1. MgHfInC (magnesium hafnium indium carbide) [P$\bar{6}$m2]: r2SCAN density 7.648 g/cm³, mean distance to the nearest neighbour 2.471 Å, lattice constant a 3.340 Å, lattice constant c 14.82 Å, mean distance from the Hf site to its 3 nearest neighbours 2.181 Å
2. hexagonal close-packed lithium metal: PBEsol density 0.574 g/cm³, mean distance to the nearest neighbour 3.047 Å, lattice constant a 3.047 Å, lattice constant c 4.991 Å, mean distance from the Li site to its 12 nearest neighbours 3.050 Å [measured: density 0.544 g/cm³ (hcp, 78 K, X-ray diffraction), a = 3.1 Å (A3, formed by spontaneous transformation at -195 C)]
3. ordered PbS$_{0.5}$Se$_{0.5}$ [Pmmn]: PBE density 7.634 g/cm³, mean distance to the nearest neighbour 3.019 Å, lattice constant a 4.313 Å, lattice constant b 6.137 Å, lattice constant c 8.637 Å, mean distance from the Pb site to its 6 nearest neighbours 3.058 Å
4. hafnium orthosilicate [C2], at 4 GPa: PBEsol density 5.460 g/cm³, mean distance to the nearest neighbour 1.695 Å, mean distance from the Hf site to its 4 nearest neighbours 1.992 Å [measured: HfSiO4 (hafnon (zircon type), I41/amd) at ambient pressure: density 6.97 g/cm³]